At the DD-RSH-CAM level, Nb incorporated on the Al sublattice in rhombohedral aluminum fluoride shows a highest thermodynamically stable charge state of 2 e and a lowest stable charge state of -2 e. According to r2SCAN with HSE06 band edges, Ir incorporated on the Zn sublattice in ordered Mg0.125Zn0.875Se in F-43m (ordered alloy, Wyckoff position 4b, coordinated by 4 Se at an average distance of 2.47 Å) has a highest thermodynamically stable charge state of 2 e and a lowest stable charge state of -1 e. At the DD-RSH-CAM level, Br incorporated on the F sublattice in orthorhombic yttrium fluoride in Pnma (site 4c, coordination 3 Y + 8 F, d_mean = 2.63 Å) (remark: a further charge may be stable; the carriers may be the host's own; a charge may not be stable) shows a highest thermodynamically stable charge state of 4 e and a lowest stable charge state of -4 e. According to HSE06, Co on Ti's site in Pb2ZrTiO6 in R3m (remark: a further charge may be stable; this method missed its lab check) has a highest thermodynamically stable charge state of 3 e and a lowest stable charge state of -2 e. According to DD-RSH-CAM, Pb incorporated on the Mg sublattice in magnesium aluminate spinel in Fd-3m (remark: a further charge may be stable) has a highest thermodynamically stable charge state of 2 e and a lowest stable charge state of 0.00 e. At the HSE06 level, Ba on Ga's site in GaAlSb2 in P-4m2 (an ordered alloy) (remark: a further charge may be stable; not checked against measurements) shows a highest thermodynamically stable charge state of 0.00 e and a lowest stable charge state of -1 e. According to DD-RSH-CAM, Au on Pb's site in galena (PbS) in Fm-3m (remark: this method missed its lab check) has a highest thermodynamically stable charge state of 0.00 e and a lowest stable charge state of -1 e. According to DD-RSH-CAM, Ir incorporated on the Al sublattice in ordered Ga0.25Al0.75P in P-43m (chemically ordered alloy) has a highest thermodynamically stable charge state of 2 e. At the DD-RSH-CAM level, Te incorporated on the Sb sublattice in ordered AlSb0.5As0.5 in P-4m2 (chemically ordered alloy) (remark: this method missed its lab check) shows a highest thermodynamically stable charge state of 1 e and a lowest stable charge state of 0.00 e. At the HSE06 level, Al at an interstitial site in monoclinic arsenic triselenide in P21/c (remark: a lower state may be missing; a further charge may be stable; this method missed its lab check) shows a highest thermodynamically stable charge state of 3 e and a lowest stable charge state of -1 e. At the DD-RSH-CAM level, Pb incorporated on the Al sublattice in YAG (YAG) in Ia-3d (substitutional site 16a, coordination number 6 with O ligands, mean bond length at the site 1.92 Å) (remark: this method missed its lab check) shows a highest thermodynamically stable charge state of 1 e and a lowest stable charge state of -1 e. According to HSE06, P incorporated on the O sublattice in ordered Mg0.5Zn0.5O in Pmc21 (ordered alloy, 2a site coordinated by 2 Mg and 2 Zn at an average distance of 1.98 Å) (remark: a charge may not be stable; not checked against measurements) has a highest thermodynamically stable charge state of 7 e.